Calculated properties

When a P–vacancy defect pair (P_{C}–Va_{C}) in 4H-SiC (kk configuration on C sites, total magnetic moment 0 μ_B for q = +3 and 1 μ_B for q = +2) is calculated with HSE (remark: the pair isn't bound at some charges; such barriers missed their lab check, and real ones can be far lower), the activation barrier for capture of an electron at charge +3, Marcus model is 1.19 eV, the ΔEb for hole capture, q = +2 (classical, from potential energy curves along the configuration coordinate) is 0.05 eV and the Marcus barrier for hole capture in charge state +2 is 0.05 eV.

When a Ca–vacancy defect pair (Ca_{Al}–Va_{Al}) in wurtzite AlN (M_tot = 2 μ_B at q = -2, M_tot = 1 μ_B at q = -3, metastable state at q = -2) is calculated with r²SCAN (remark: the pair isn't bound at some charges; such barriers missed their lab check, and real ones can be far lower), the activation barrier for capture of an electron at charge -2, Marcus model is 2.31 eV and the Marcus barrier for hole capture in charge state -3 is 1.19 eV.

We ran DD-r2SCAN on a Ge–Fe defect pair (Ge_{Si}–Fe_{i}) in diamond cubic Si in Fd-3m (total magnetization (μB): 3 for q = +1, 2 for q = 0) (remark: the pair isn't bound at some charges; such barriers missed their lab check, and real ones can be far lower) and found that its activation barrier for capture of an electron at charge +1, Marcus model is 0.67 eV and its Marcus barrier for hole capture in charge state 0 is 0.51 eV.

We ran HSE on a Ge substitutional on Y in cubic Y2O3 in Ia-3 (at the Y site with 6 O neighbors (average distance 2.28 Å), spin moment 1 μB in the 0 charge state and 0 μB in the -1 charge state) (remark: one charge is never the lowest (negative U); other motions may carry the capture; one vibration describes it poorly; the host also self-traps holes; such barriers missed their lab check, and real ones can be far lower) and found that its Marcus barrier for hole capture in charge state -1 is 0.40 eV.

When a Mg–H defect pair (Mg_{Hf}–H_{i}) in ordered Hf0.5Zr0.5O2 in Pc (total magnetization (μB): 1 for q = -2, 0 for q = -3) is calculated with r²SCAN (remark: one charge is never the lowest (negative U); the pair isn't bound at some charges; one vibration describes it poorly; from an extrapolated curve; such barriers missed their lab check, and real ones can be far lower), the activation barrier for capture of an electron at charge -2, Marcus model is 0.02 eV.

When a Zr–vacancy defect pair (Zr_{Ga}–Va_{O}) in β-Ga2O3 in C2/m (with the Ga site 6-coordinated by O (⟨d⟩ = 2.00 Å) and the O site 3-coordinated by Ga (⟨d⟩ = 1.87 Å), net spin moment 0 μ_B at q = +1, 1 μ_B at q = 0) is calculated with HSE (remark: the pair isn't bound at some charges; the host also self-traps holes; from an extrapolated curve; such barriers missed their lab check, and real ones can be far lower), the Marcus barrier for hole capture in charge state 0 is 1.52 eV.

We ran HISS on a Mn substitutional on Ti in rutile TiO2 in P42/mnm (total magnetization (μB): 4 for q = -1, 5 for q = -2) (remark: depends on the cell's size; the host also self-traps holes; such barriers missed their lab check, and real ones can be far lower) and found that its Marcus barrier for hole capture in charge state -2 is 0.27 eV.

When an As substitutional on O in bixbyite In2O3 (total magnetization (μB): 1 for q = +4, 0 for q = +3) is calculated with r²SCAN (remark: it has rearranged away from the named sites; one charge is never the lowest (negative U); such barriers missed their lab check, and real ones can be far lower), the activation barrier for capture of an electron at charge +4, Marcus model is 0.00 eV.

We ran HSE on Zn on B's site in BN in F-43m (net spin 1 μB at charge 0 and 0 μB at charge -1) (remark: such barriers missed their lab check, and real ones can be far lower) and found that its Marcus barrier for hole capture in charge state -1 is 0.16 eV.

We ran HISS on O on As's site next to interstitial H in zinc-blende GaAs in F-43m (net spin 0 μB at charge +2 and 1 μB at charge +1) (remark: one charge is never the lowest (negative U); other motions may carry the capture; one vibration describes it poorly; such barriers missed their lab check, and real ones can be far lower) and found that its activation barrier for capture of an electron at charge +2, Marcus model is 0.06 eV.

When an Al–vacancy defect pair (Al_{Ga}–Va_{Ga}) in ZnGaInO4 in P2/m (ordered cations, spin moment of 0 μB in the -1 charge state and 1 μB in the -2 charge state, with the -1 state in a metastable geometry) is calculated with HISS (remark: one charge is never the lowest (negative U); a lower electronic state was found; one vibration describes it poorly; from an extrapolated curve; such barriers missed their lab check, and real ones can be far lower), the activation barrier for capture of an electron at charge -1, Marcus model is 0.18 eV and the Marcus barrier for hole capture in charge state -2 is 0.29 eV.

When Mg on Zr's site in monoclinic ZrO2 in P21/c (net spin 0 μB at charge 0 and 1 μB at charge -1) is calculated with HSE (remark: one charge is never the lowest (negative U); one vibration describes it poorly; the host also self-traps holes; from an extrapolated curve; such barriers missed their lab check, and real ones can be far lower), the Marcus barrier for hole capture in charge state -1 is 0.21 eV.

When a Ge substitutional on La in hexagonal La2O3 (M_tot = 1 μ_B at q = 0, M_tot = 0 μ_B at q = -1, metastable state at q = -1) is calculated with r²SCAN (remark: one charge is never the lowest (negative U); such barriers missed their lab check, and real ones can be far lower), the activation barrier for capture of an electron at charge 0, Marcus model is 0.03 eV.

We ran DD-r2SCAN on an Al–Al defect pair (Al_{Hf}–Al_{Hf}) in monoclinic HfO2 (M_tot = 1 μ_B at q = -1, M_tot = 0 μ_B at q = -2, metastable state at q = -1) (remark: one charge is never the lowest (negative U); from an extrapolated curve; such barriers missed their lab check, and real ones can be far lower) and found that its activation barrier for capture of an electron at charge -1, Marcus model is 2.45 eV.